formula & symmetry & case & theory & remark & softest optical mode frequency at q = 0 (negative if unstable) [1/cm] \\
\hline
TlAu3Sc4 & R-3m & at 3 GPa & HSE06 & - & 23.78 \\
Cu4PtLa & F-43m & - & PET-OMat-S (machine-learned potential) & - & 60.67 \\
Ru2NbTi & P4/mmm & +1.2% shear strain between [100] and [001] & HSE06 & - & 121.2 \\
Pb2CsFrF6 & Fm-3m & - & r2SCAN & - & -63.80 \\
TiCoSi & P4/nmm & at 10 GPa & PBEsol & - & 178.8 \\
ZnBa2SbO6 & Fm-3m & - & vdW-DF2 & - & 93.76 \\
VMoSi2C4 & P3m1 & - & PBEsol & - & 97.11 \\
Al4ZnRh & I41/amd & - & SevenNet-0 (machine-learned potential) & - & 73.69 \\
WNb & Fd-3m & - & r2SCAN & - & 171.1 \\
Pb2AlNaO6 & R3 & on the lattice of NaFePb2O6 & PBEsol & - & 118.9 \\
Ba2TiFeO6 & Fm-3m & - & r2SCAN & doubtful & -66.61 \\
Zn2ScY & Fm-3m & - & PET-OMat-S (machine-learned potential) & - & 98.55 \\